DFT results

Formula & Symmetry & Case & Method & Remark & Result \\
\hline
Cu3 Hf1 Zr1(010) & Cmcm & film 12.6 angstroms in thickness & vdW-DF3-opt2 & - & density of states within about 0.2 eV of the Fermi level 0.600 states/eV per atom \\
F5 K2 Na1 O1 Ti1(100) & I4mm & film 5.9 angstroms in thickness & HSE & - & ionization potential 7.9 eV \\
Sr2NbN3 & C2/c & (001) surface, 12.5 Å film & sX-LDA & - & electron affinity 2.2 eV \\
As2 Rh2 Y1(100) & P4/nmm & film 4.2 angstroms in thickness & HSE & - & work function 4.3 eV \\
Fe1 Ga1 Mo1 & P-62m & - & GGA-PBEsol & doubtful: the average over energy may be far from the value at the Fermi level itself, and can even change the other way & density of states within about 0.4 eV of the Fermi level 0.566 states/eV per atom \\
Ga1 Pd2 Y3 & P4/mmm & - & r²SCAN & - & lattice constant a 3.507 Å; lattice constant c 10.70 Å; density 6.933 g/cm³; mean distance to the nearest neighbour 3.033 Å; mean distance from Ga to its 14 nearest neighbours 3.282 Å \\
Ge6 Ir4 Y1 & I-42m & - & HSE & - & density of states within about 0.4 eV of the Fermi level 0.220 states/eV per atom \\
Al2 As5 Ga8 N4 P1 & Pm & - & SevenNet-l3i5 (machine-learned potential) & - & formation energy -0.2 eV/atom \\
Cl8 Hg2 Pd1 Tl2 & C2/m & calcium dopant on a thallium site, 1 out of 4 & r²SCAN & doubtful & largest spin moment on one atom 0.469 μB \\
Al4 Ni1(110) & I4/mmm & film 7.8 angstroms in thickness & EAM (force field) & - & surface energy 1.2 J/m2 \\
Au1 Ge1 Zn1(110) & F-43m & film 8.6 angstroms in thickness & r²SCAN & - & calculated band gap 0.0 eV \\
Hf2 Te6 Ti1 & C2/m & - & HSE06+D3(BJ) & doubtful: it includes the strain energy of another functional's geometry & formation energy -0.9 eV/atom \\
Cs2S (caesium sulfide) & Pnma & (001) surface, film 15.4 angstroms in thickness & HSE & - & mean distance to the nearest neighbour 3.399 Å; distance between the film's outermost nuclei 14.17 Å; shortest distance between two atoms 3.341 Å \\
In5Ga2P5As2 & Cm & - & DFT-LDA & - & calculated gap between filled and empty levels 0.026 eV \\
Cu1 Pt7 & Fm-3m & germanium dopant on a copper site, 1 out of 4 & GGA-PBEsol & - & density of states within about 0.4 eV of the Fermi level 1.097 states/eV per atom \\
Mo1 Te8 Ti1 W2 & Pmm2 & neutral tellurium vacancy defect (next to 2 Mo and 1 W), 24 atoms per supercell & r²SCAN+rVV10 & - & density of states within about 0.4 eV of the Fermi level 0.470 states/eV per atom \\